DFT results

Q: What does r²SCAN with a full core hole give for an O atom (neighbours Zn at 1.90 Å (which has 4 O), Zn at 2.04 Å (4 O), In at 2.14 Å (5 O), In at 2.39 Å (6 O)) in amorphous In-Ga-Zn oxide (In:Ga:Zn = 1:1:2) (defect-free, quenched sample 8, 1 eV broadening, energy scale calibrated to ZnO's measured peak) (remark: such values missed their lab check; a learned potential made the glass)?
A: The onset energy of the oxygen K-edge NEXAFS spectrum at the 0.25 Mb level is 531.68 eV, the centre of gravity of the oxygen K-edge X-ray absorption spectrum over 528–548 eV is 538.41 eV, the E_peak (O K-edge XAS, peak 1 of 4) is 533.6 eV, the energy of the 2nd of 4 peaks in the O K-edge XANES is 537.0 eV, the hν at O K-edge XAS peak 3 of 4 is 539.6 eV and the O K-edge XAS peak position (4th of 4 peaks) is 541.8 eV.

Q: What does GGA-PBEsol give for the band of the rock of CH3 bonded to Si (the 3rd highest in wavenumber of 3 such; one mode per cell) at the reacting site before the step O-SiMe3* + MgCp2 → O-Mg(C5H5)* + Si(C5H5)Me3 (earlier: SiMe3(NMe2) binds at O-H and loses NMe2 as HNMe2) on SiO2(101) (α-cristobalite, 4.9 single silanols/nm²) (lateral cell size 1.6 nm²) (remark: not checked against measurements; less sure, as it couples to atoms that were held)?
A: The out-of-plane IR intensity per cell is 0.2 km/mol.